Simulation summary

With DFT (PBEsol), we obtain for substitutional Si on the As site (site 3 of 4) in monoclinic As$_4$Ga$_5$Sb (Cm) (substitution level 1/12) an a of 13.49 Å, a b lattice parameter of 4.039 Å, a unit-cell parameter c of 9.951 Å, an avg. dopant–NN distance (4 neighbors) of 2.384 Å and a lattice volume change on a per-atom basis of -0.380 %.
With PBE0@PBE, we obtain for a neutral Te antisite on the Se site in rhombohedral SeTeZn$_2$ (R3m) (simulation box of 28 atoms) a calculated max. energy gap near E$_F$ of 2.423 eV and a calculated energy separation between the highest filled and lowest empty states of 2.423 eV. Experiment gives undoped ZnSe0.5Te0.5 (alloy, F-43m) a band gap of 2.3 eV.
With PBE0@PBE, we obtain for the orthorhombic LiSbSr(010) surface (Pnma) (slab thickness = 4.7 Å) an electron affinity χ of 2.0 eV.
With r2SCAN meta-GGA, we obtain for a film, in (11$\bar{2}$0) orientation, of CoNiPd (roughly 8 angstroms thick) a workfunction of 4.4 eV.
With DFT (PBEsol), we obtain for a 2D form of GeS$_2$Sb$_2$Te$_2$ (remark: doubtful) an ionization potential of 4.9 eV.
Calculations on a neutral Zn antisite on the Pd site (site 2 of 2) in hexagonal HgPd$_6$Zn (P$\bar{6}$m2) (simulation box of 24 atoms) with DFT (PBEsol) (remark: doubtful) yield a DOS near E$_F$ (about ±0.4 eV) of 0.705 states/eV per atom.
With PET-OMat-S (machine-learned potential), we obtain for substitutional Sb on the Se site (next to 3 Ti) in trigonal MoS$_2$Se$_2$Ti (P3m1) (substitution level 1/8) (remark: doubtful: it includes the strain energy of another functional's geometry) a substitution energy E$_{sub}$ of 1.4 eV.
Calculations on BaPbS2 (R-3m) with SevenNet-0 (machine-learned potential) yield a formation energy of -1.3 eV atom⁻¹.
Calculations on orthorhombic Co$_4$HfSi$_4$Zr (Cmmm) with DFT (PBE) yield a volume of 14 Å³ per atom.
With DFT (PBEsol), we obtain for Cu2InGaO4 (P-3m1) (remark: doubtful) a hole effective mass m$_h$* harmonically averaged over directions of 2.886 mₑ.
Calculations on a neutral missing Li atom in rhombohedral BiF$_6$Li (R$\bar{3}$) (simulation box of 32 atoms) with DFT (PBE) yield a net magnetic moment of the simulation cell (spin only) of 1 Bohr magnetons and a maximum atom-resolved spin moment of 0.093 Bohr magnetons.
Calculations on the tetragonal PPbSY(110) surface (P4/mmm) (slab thickness = 8.7 Å) with rev-vdW-DF2 yield an electron affinity χ of 3.4 eV.